DFT (r2SCAN) run on ScNiSi2(001) surface (space group #63), ISPIN = 1 finished: specific surface energy = 1.56 J/m^2
DFT (r2SCAN) run on Al10Ge2O19(041) surface (space group #36) (remark: may be polar) finished: specific surface energy = 1.59 J/m^2
DFT (r2SCAN) run on TaOsAs(110) surface (space group #216) finished: specific surface energy = 2.21 J/m^2
DFT (r2SCAN) run on SrAlC2 (space group R-3m), (11-20) surface finished: specific surface energy = 0.76 J/m^2